Simulation summary

[harmonic transition-state theory on r²SCAN+rVV10//rev-vdW-DF2] formation of 2 NH2* from N2H4* on Mo(110) at a precoverage of 1.1 C6H6 nm⁻², surface cell area 1.75 nm² (remark: the same calculation in rev-vdW-DF2 missed its lab check on clean surfaces' barriers; any barrier to entering the layer is left out): log10(reaction probability per collision from the gas) at 300 °C, site blocking by the layer ignored = 0.0